First-principles data

Task: estimate the PET-MAD-S 1.6 (machine-learned potential) result for a neutral Y vacancy in Sr3MgY3S8 in R-3m (30-atom cell, from the pure elements).
Answer: ΔEf 5.81 eV

Task: estimate the LAK result for a neutral Al-site vacancy (VAl) in Al2ScP3 in No. 187 (24-atom cell, μi = μi(pure element)) (remark: doubtful: it includes the strain energy of another functional's geometry).
Answer: ΔEf 3.49 eV

Q: What does r2SCAN+rVV10 give for a neutral Ti vacancy (next to 1 C and 5 N) in Ti4CrCN4 in C2/m (30-atom cell, from the pure elements) (remark: not the ground state; doubtful: it includes the strain energy of another functional's geometry)?
A: The ΔEf is 4.07 eV.

Q: What does DFT-PBEsol give for a neutral Zn vacancy in ScPdZn4 in F-43m (24-atom cell, from the pure elements)?
A: The ΔEf is 0.05 eV.

Task: estimate the r2SCAN+SOC result for a neutral Pt antisite on the Ga site (PtGa) in GaPt6Nb in No. 123 (32-atom cell, μi = μi(pure element)).
Answer: ΔEf 1.68 eV

Task: estimate the vdW-DF2 result for a neutral Zn-on-Hf antisite in HfPd5Zn in P4/mmm (28-atom cell, from the pure elements) (remark: doubtful: it includes the strain energy of another functional's geometry).
Answer: ΔEf 1.80 eV

Q: What does vdW-DF2 give for a neutral O vacancy (next to 1 Mg and 3 Sn) in Mg3Sn2ZnO6 in Pm (24-atom cell, from the pure elements) (remark: doubtful: it includes the strain energy of another functional's geometry)?
A: The ΔEf is 4.31 eV.

Task: estimate the vdW-DF2 result for a neutral Y vacancy in YScAl2N4 in P2/m (32-atom cell, from the pure elements) (remark: doubtful: it includes the strain energy of another functional's geometry).
Answer: ΔEf 6.11 eV

Task: estimate the DFT (LDA) result for a neutral native Si interstitial (Si_i) in SnGeSi8 in No. 1 (30-atom cell, μi = μi(pure element)) (remark: doubtful: it includes the strain energy of another functional's geometry).
Answer: ΔEf 3.09 eV

Task: estimate the BEEF-vdW result for a neutral Ta-site vacancy (VTa) (site 2 of 2) in Ta3Sr2NaO9 in No. 164 (30-atom cell, μi = μi(pure element)) (remark: doubtful: it includes the strain energy of another functional's geometry).
Answer: ΔEf 4.58 eV

Task: estimate the BEEF-vdW result for a neutral N interstitial (N_i) in Sn12ScLa3 in No. 123 (32-atom cell, μi = μi(pure element)) (remark: doubtful: it includes the strain energy of another functional's geometry).
Answer: ΔEf 0.51 eV

Q: What does PET-OMAD-S (machine-learned potential) give for a neutral In antisite on the vanadium site (In_V) (3-fold site) in InV3C2 in No. 194 (48-atom cell, μi = μi(pure element))?
A: The ΔEf is 3.55 eV.

Q: What does SevenNet-0 (machine-learned potential) give for a neutral native Sr interstitial (Sr_i) in Al4Ag3AuSr2 in No. 115 (30-atom cell, μi = μi(pure element))?
A: The ΔEf is 2.15 eV.

Task: estimate the AM05 result for a neutral Ta-site vacancy (VTa) (site 3 of 3) in MoTa3 in No. 2 (Ta-rich limit, 32-atom supercell) (remark: doubtful: it includes the strain energy of another functional's geometry).
Answer: ΔEf 3.92 eV

Task: estimate the DFT-PBEsol result for a neutral Al interstitial in Ca4Al3Si in Pmm2 (32-atom cell, from the pure elements).
Answer: ΔEf 0.65 eV

Q: What does DFT-PBEsol give for a neutral C-site vacancy (VC) (site 5 of 7) in Si5C7 in No. 6 (Si-rich limit, 24-atom supercell)?
A: The ΔEf is 1.73 eV.

Task: estimate the DFT-r2SCAN result for a neutral K-site vacancy (VK) in rock-salt KCl in No. 225 (K-rich limit, 32-atom supercell).
Answer: ΔEf 5.86 eV

Task: estimate the r2SCAN+D3(BJ)-ATM result for a neutral Te-site vacancy (VTe) (site 1 of 2) in Zn4S3Te in No. 8 (32-atom cell, μi = μi(pure element)).
Answer: ΔEf 2.92 eV

Q: What does DFT-PBEsol give for a neutral Ni-site vacancy (VNi) in GaNiFe2 in No. 216 (32-atom cell, μi = μi(pure element))?
A: The ΔEf is 1.35 eV.

Task: estimate the optB88-vdW result for a neutral H interstitial (H_i) in Pt4Si in No. 129 (Si-rich limit, 40-atom supercell) (remark: doubtful: it includes the strain energy of another functional's geometry).
Answer: ΔEf 0.57 eV

Q: What does r2SCAN+D3(BJ) give for a neutral O interstitial (O_i) in Sn2Zn2La3 in No. 71 (35-atom cell, μi = μi(pure element))?
A: The ΔEf is -5.08 eV.

Task: estimate the DFT-HSE06 result for a neutral N-site vacancy (VN) (site 4 of 5) in AlIn4N5 in No. 8 (30-atom cell, μi = μi(pure element)) (remark: doubtful: it includes the strain energy of another functional's geometry).
Answer: ΔEf 1.73 eV

Task: estimate the AM05 result for a neutral Pt-site vacancy (VPt) in Zn4Pt4Mg5 in No. 2 (26-atom cell, μi = μi(pure element)) (remark: doubtful: it includes the strain energy of another functional's geometry).
Answer: ΔEf 1.86 eV

Task: estimate the DFT-PBEsol result for a neutral H interstitial (H_i) in Al2InN3 in No. 44 (54-atom cell, μi = μi(pure element)).
Answer: ΔEf 1.59 eV